compound & symmetry & method & theoretical bandgap energy [eV] \\
\hline
BaCrF₆ & C2/m, monoclinic & GW (G0W0 from r2SCAN) & 3.44 \\
C4H18Cl2CuN10O2 & P-1 & r2SCAN+rVV10 & 1.97 \\
NaMnBrF2 & P21/m & HSE06 & 4.89 \\
CuSb₂S₄ & Fd3̄m, cubic & r2SCAN & 0.00 \\